Calculated properties

Within DFT (r2SCAN), an Al4CuPdCa2(010) slab (Amm2, #38) (4.2 Å thin film) is found to have a surface energy per unit area of 1.22 J m-2.
The Nb_In defect in D019 InNi3 (site fraction 1/6) was studied in HSE03 (remark: doubtful), where its total spin magnetic moment of the cell equals 8.02 μB.
Within DFT-PBEsol, a Sn3Pb3S2Se4(10-10) slab (P-3m1, #164) (3.6 Å thin film) is found to have an EA of 3.94 eV.
ZnCoZr2 (P4/mmm, #123) was studied in DFT-PBEsol, where its cell length a equals 3.216 Å and its c-axis lattice parameter equals 6.469 Å.
an AgHf(001) slab (P4/nmm, #129) (6.5 Å thin film) was studied in r2SCAN+SOC, where its surface energy per unit area equals 3.04 J m-2.
a lanthanum orthoferrite(11-20) slab (R-3c, #167) (10.9 Å thin film) was studied in DFT (r2SCAN) (remark: doubtful), where its work function equals 4.17 eV.
Within DFT (r2SCAN), CaMg5As4 (P-3m1) is found to have a hole effective mass (harmonic mean over directions) of 0.270 m₀.
Within RS-DDH, alpha-SnF2 (C2/c) is found to have a calculated widest DOS gap near the Fermi level EF of 5.221 eV and a calculated energy of the lowest unoccupied state relative to the highest occupied state of 5.221 eV.
Within DFT-PBEsol, Cu substituting for Ge in hexagonal Mn3Ge (P63/mmc) (1 in 6) is found to have an electronic DOS in a window of about ±0.4 eV centered on the Fermi energy of 1.263 states/eV per atom, a spin polarization P close to the Fermi level of 41.50 %, a total spin magnetic moment of the cell of 21.13 μB and a largest local magnetic moment (spin contribution) of 1.538 μB.
The In_Ga defect in GaZn3Ca (I4mm, #107) (site fraction 1/5) was studied in PET-OMAD-S (machine-learned potential), where its substitution energy E_sub equals 0.37 eV.
A (100)-oriented film of Ir2SrSi2 (approximately 8 Å thick, indexed in the unit cell of the ordered structure) was studied in TASK, where its electronic DOS in a window of about ±0.2 eV centered on the Fermi energy equals 0.488 states/eV per atom.
ordered ScSe0.8S0.2 (Immm, #71) was studied in DFT (r2SCAN), where its electronic DOS in a window of about ±0.2 eV centered on the Fermi energy equals 0.599 states/eV per atom.